amorphous HfO2 with 6.7×10¹⁴ OH/cm², inhibitor layer of butylsilane (bound by SiH3(nBu) + H* → SiC4H11* + H2), 0.8 molecules per nm² in a 1.19 nm² surface cell
functional: r2SCAN+rVV10
remark: one patch of a glass that a learned potential made; this layer may not form
mean length of the Si-O bonds to the surface: 1.62 Å
mean Bader charge of a molecule's largest adsorbed fragment: 0.81 e
change in the cell's dipole moment from the uninhibited surface (positive if its positive end points outward): -0.15 e Å